Within r²SCAN, interstitial C at the coherent twin boundary on (111) in iridium (Fm-3m) is found to have a Bader charge of C at the lowest-energy site in the fault of -0.69 e, a shortest interatomic distance from C at its lowest-energy position in the fault of 2.026 Å, a Bader charge of C far from the fault of -0.67 e, a C nearest-neighbour distance far from the fault plane of 2.033 Å and a relaxation volume Ω_rel in the bulk-like region distant from the fault of 8.2 Å^3.

Within r2SCAN on r2SCAN+rVV10 geometries, a C atom (bonded to 3 H and Si; one of 2 alike) of intact adsorbed SiMe2Cl2 on clean RuAl(110) surface (coverage 1.00 per nm²) (remark: at best metastable, as a reacted form is lower) is found to have a ground-state partial charge on C from Bader analysis of -0.87 e and a range of initial-state C 1s core-level shifts among like atoms (max − min) of 0.21 eV.